First-principles data

Within TPSS, TaNbPt2S6Se2 [Cm] (remark: doubtful: it includes the strain energy of another functional's geometry) is found to have an energy of mixing ΔE_mix (reference states: NbPtS₃Se and TaPtS₃Se, both in space group Pm) of -0.092 meV/atom.
Within PBEsol, SrPtWO6 [P312] is found to have a lowest Γ-point phonon frequency excluding acoustic modes (imaginary reported as negative) of 95.69 cm⁻¹, an average high-frequency dielectric constant of 5.232, a directionally averaged long-wavelength refractive index of 2.287 and an optical birefringence (extraordinary minus ordinary) of -0.614.